Q: What does HSE06@PBE give for a sheet of Bi2Te2Se (R-3m) (2 layers)?
A: The CBM depth below vacuum is 4.44 eV.

Q: What does SCAN give for the rock-salt SnSe (110) surface (film thickness 4.2 Å) (remark: doubtful: it includes the strain energy of another functional's geometry)?
A: The γ_surf is 0.14 J m⁻².

Q: What does LDA give for MnFeCo2 (P4mm, no. 99) (remark: doubtful)?
A: The magnetic moment per atom is 0.41 μ_B/atom.

Q: What does PET-MAD-S 1.6 (machine-learned potential) give for ZrTaW2Si8 (C222)?
A: The K0 is 167 GPa.

Task: estimate the WC result for N substituting for C in Cr2GaC MAX phase (P63/mmc) (25% N).
Answer: density of states within about 0.4 eV of the Fermi energy 0.977 states/eV per atom

Q: What does GGA-PBE give for the NaAuTe (11-20) surface (P63/mmc, no. 194) (film thickness 4.7 Å)?
A: The ionization potential is 3.58 eV.

Q: What does GGA-PBEsol give for Si4C3Ge (Cm, no. 8)?
A: The mean atomic volume is 12.6 Å^3/atom.

Q: What does GGA-PBEsol give for SnPbSi4Ge6 (Cm, no. 8)?
A: The ΔEf is 0.09 eV per atom.

Q: What does GGA-PBEsol give for TaMoSSe3 (P3m1, no. 156)?
A: The density of states within about 0.4 eV of the Fermi energy is 0.358 states/eV per atom.

Task: estimate the GGA-PBE result for the AgAl (11-20) surface (R-3m, no. 166) (film thickness 5.9 Å).
Answer: density of states within about 0.2 eV of the Fermi energy 0.315 states/eV per atom

Q: What does SevenNet-l3i5 (machine-learned potential) give for Sr4AlGa3Ge4 (P-6m2, no. 187)?
A: The mean atomic volume is 25.6 Å^3/atom.

Q: What does GGA-PBEsol give for a neutral Li interstitial in SnSi7C8 (Pm) (32-atom cell, from the pure elements)?
A: The formation enthalpy is 2.06 eV.

Q: What does PET-MAD-S 1.6 (machine-learned potential) give for Ag3Pt (Pm-3m)?
A: The mean atomic volume is 16.7 Å^3/atom.

Q: What does GGA-PBEsol give for the RuO2 (100) surface (P42/mnm, no. 136) (film thickness 8.9 Å)?
A: The γ_surf is 1.63 J m⁻².

Task: estimate the optB86b-vdW result for a neutral Se vacancy (next to 1 Hf and 2 Sn) in HfSn2Se6 (C2/m) (27-atom cell).
Answer: calculated largest energy gap near the Fermi level 0.213 eV and calculated electronic gap between occupied and empty levels 0.000 eV

Q: What does GFN1-xTB (tight binding) give for Hg substituting for Cd in LiCdC12 (P6/mmm) (1 in 4)?
A: The density of states within about 0.4 eV of the Fermi energy is 0.111 states/eV per atom.